crystal	symmetry	system	theory	result
Co1 Nb1 Si1	P-62m	-	PET-OMat-S (machine-learned potential)	V/N 13.6 Å3/atom
Ge1 Mg2 O6 Si1	R3	-	SevenNet-l3i5 (machine-learned potential)	enthalpy of formation -2.40 eV/atom
La1 Na1 O6 Zr2	I-42m	-	DFT-LDA	V/N 13.1 Å3/atom
TaNb2N3	P-6m2	-2% uniaxial strain along [11-20]	DFT (PBEsol)	average DOS within approximately ±0.2 eV of the Fermi level 0.084 states/eV per atom; elastic strain energy 7.667 meV per atom; tension-positive uniaxial stress -11.66 GPa